Simulation summary

WTi2C2Si (P63/mmc), Sb substituting for Si, 1 in 8 by r2SCAN -> density of states within about 0.4 eV of the Fermi level 0.446 states/eV per atom
Ti3Cu4Ge2 (P31m), point defect Ge(Cu)^{×} (12-fold site), 27-atom cell by LDA -> density of states within about 0.4 eV of the Fermi level 0.608 states/eV per atom
Cu2SnTe3 (Cm) by r2SCAN+rVV10 -> density of states within about 0.4 eV of the Fermi level 0.170 states/eV per atom
Y2Fe3Al (P63/mmc), point defect V(Al)^{×}, 36-atom cell by PBEsol -> density of states within about 0.4 eV of the Fermi level 1.039 states/eV per atom, spin polarisation near the Fermi level -34.42 %, net spin moment of the cell 25.02 μB, largest spin moment on one atom 1.770 μB
ZrNi2Si2 (I4/mmm), point defect Pd(Zr), 1 in 5 by r2SCAN+rVV10 -> density of states within about 0.4 eV of the Fermi level 0.550 states/eV per atom
ordered Sr0.25Ca0.75Mg (P4/mmm), point defect Zr(Ca) (site 1 of 3), 16.7% Zr by MGGAC -> density of states within about 0.4 eV of the Fermi level 0.708 states/eV per atom
MnPd12Au3 (P4/mmm), neutral Pd vacancy (site 2 of 5), 32-atom cell by PBEsol -> density of states within about 0.4 eV of the Fermi level 1.223 states/eV per atom, spin polarisation near the Fermi level 3.79 %, largest spin moment on one atom 3.916 μB
ZrCu7Al5 (Cm) by LDA -> density of states within about 0.4 eV of the Fermi level 0.298 states/eV per atom
Ag2Cu7 (P-31m) by r2SCAN+D4+SOC -> density of states within about 0.4 eV of the Fermi level 0.292 states/eV per atom
ThCo9Si2 (I41/amd) by HSEsol -> density of states within about 0.4 eV of the Fermi level 0.420 states/eV per atom, spin polarisation near the Fermi level -17.77 %, largest spin moment on one atom 1.718 μB
Cu3ZnF8 (Cm), Sb substituting for Cu (site 2 of 3), 1 in 9 by HISS -> density of states within about 0.4 eV of the Fermi level 0.000 states/eV per atom, net spin moment of the cell 7 μB, largest spin moment on one atom 0.876 μB
Pt2Ag3 (P2/m), point defect C(i)^{×}, 40-atom cell by r2SCAN -> density of states within about 0.4 eV of the Fermi level 0.387 states/eV per atom